{"formula": "NaGe3P3", "sg": "Pnma, orthorhombic", "xc": "DFT-HSE06", "calculated Eg (direct) [eV]": 0.88}
{"formula": "half-Heusler HfPdSn", "xc": "DFT-HSE06", "calculated Eg (direct) [eV]": 1.77, "calculated band gap with SOC [eV]": 0.58}
{"formula": "LuO(OH)", "sg": "I4/m, tetragonal", "xc": "DFT-HSE06", "calculated Eg (direct) [eV]": 4.48}
{"formula": "Cs3PbCl7", "sg": "P4/mbm", "xc": "DFT-HSE06", "calculated Eg (direct) [eV]": 2.04}
{"formula": "Ca15ZnO16", "sg": "P4_2/nmc, tetragonal", "xc": "r²SCAN0", "calculated Eg (direct) [eV]": 5.36, "D_calc [g/cm³]": 3.39}
{"formula": "Ac2Ti3O9", "sg": "I4/mcm", "xc": "DFT-HSE06", "calculated Eg (direct) [eV]": 3.66, "calculated band gap with SOC [eV]": 3.66}
{"formula": "ZnSe", "sg": "Pnnm", "lab value": "ZnSe (F-43m): band gap 2.82 eV", "xc": "DFT-HSE06", "calculated Eg (direct) [eV]": 2.52}
{"formula": "BaBi4Ti4O15", "sg": "P1, triclinic", "lab value": "BaBi4Ti4O15 (orthorhombic Aurivillius, Cmc21): optical gap 3.2 eV (direct, UV-vis absorption)", "xc": "DFT-HSE06", "calculated Eg (direct) [eV]": 3.97}
{"formula": "NaAg3Ge2O6", "sg": "P6_3/mcm, hexagonal", "xc": "DFT-HSE06", "calculated Eg (direct) [eV]": 1.76, "calculated band gap with SOC [eV]": 1.75}
{"formula": "LaBi2CuO4Br2", "sg": "Cccm, orthorhombic", "xc": "DFT-HSE06", "calculated Eg (direct) [eV]": 1.90, "calculated band gap with SOC [eV]": 1.58, "D_calc [g/cm³]": 7.15, "energy relative to competing phases [meV per atom]": 6}
{"formula": "SrAs2O6", "sg": "P63/mcm", "xc": "DFT-HSE06", "calculated Eg (direct) [eV]": 5.83, "calculated band gap with SOC [eV]": 5.57}
{"formula": "TlAcTe2", "sg": "R-3m, rhombohedral", "xc": "DFT-HSE06", "calculated Eg (direct) [eV]": 2.26, "calculated band gap with SOC [eV]": 1.60}
{"formula": "Pb3WN4", "sg": "R3m", "xc": "DFT-HSE06", "calculated Eg (direct) [eV]": 3.10, "D_calc [g/cm³]": 8.33}
{"formula": "AsP3S6", "sg": "P-1, triclinic", "xc": "HSE06+D3", "calculated Eg (direct) [eV]": 2.99, "calculated band gap with SOC [eV]": 2.93, "D_calc [g/cm³]": 2.81, "energy relative to competing phases [meV per atom]": 28}
{"formula": "Ni3Co2O6", "sg": "C2/m, monoclinic", "xc": "r²SCAN+U", "calculated Eg (direct) [eV]": 2.26}
{"formula": "ordered Hf0.5Zr0.5O2", "sg": "P2_1, monoclinic", "xc": "DFT-HSE06", "calculated Eg (direct) [eV]": 5.84}